Q: What does r²SCAN give for Na3SbS4 (I-43m)?
A: The ρ_calc is 2.87 g cm⁻³, the ΔE vs. competing phases is 5 meV per atom and the E_coh is 3.13 eV atom⁻¹.

Task: estimate the r2SCAN+rVV10 result for monoclinic Li2PbO3 (C2/c, monoclinic).
Answer: ρ_calc 7.07 g cm⁻³, ΔE vs. competing phases -44 meV per atom and E_coh 4.11 eV atom⁻¹

Task: estimate the r²SCAN result for tetragonal CaUCoSi6 (P4mm, tetragonal).
Answer: ρ_calc 5.62 g cm⁻³, ΔE vs. competing phases 126 meV per atom, E_coh 4.77 eV atom⁻¹ and electronic DOS g(EF) 0.34 per eV per atom

Q: What does r²SCAN give for FeN (P63mc)?
A: The ρ_calc is 5.24 g cm⁻³ and the E_coh is 4.85 eV atom⁻¹.

Task: estimate the r²SCAN result for cubic LaIn3 (Pm-3m, cubic).
Answer: ρ_calc 7.41 g cm⁻³, E_coh 3.37 eV atom⁻¹ and electronic DOS g(EF) 0.58 per eV per atom

Task: estimate the r2SCAN+U result for Ba2YFeO6 (Fm-3m).
Answer: ρ_calc 6.21 g cm⁻³ and ΔE vs. competing phases 8 meV per atom

Task: estimate the r2SCAN+rVV10 result for hexagonal CsSb4O6I (P6/mmm, hexagonal).
Answer: ρ_calc 5.04 g cm⁻³, ΔE vs. competing phases 36 meV per atom and E_coh 4.01 eV atom⁻¹

Q: What does r2SCAN+D4 give for 1T-ZrTe2 (P-3m1, trigonal)?
A: The ρ_calc is 6.08 g cm⁻³ and the electronic DOS g(EF) is 0.17 per eV per atom.
Experimentally, it has a density of 6.38 g/cm³.

Q: What does optB86b-vdW give for NaAs4O6Br (P6/mmm)?
A: The ρ_calc is 3.95 g cm⁻³ and the ΔE vs. competing phases is 35 meV per atom.

Task: estimate the r2SCAN+rVV10 result for monoclinic HfGeS4 (P2/m, monoclinic).
Answer: ρ_calc 4.58 g cm⁻³, ΔE vs. competing phases 27 meV per atom and E_coh 4.92 eV atom⁻¹

Q: What does vdW-DF-cx give for monoclinic SrSeCl (P2_1/c, monoclinic)?
A: The ρ_calc is 3.88 g cm⁻³.

Task: estimate the r²SCAN result for tetragonal CaBe2N2 (I4/mcm, tetragonal).
Answer: ρ_calc 2.73 g cm⁻³, ΔE vs. competing phases -92 meV per atom and E_coh 5.13 eV atom⁻¹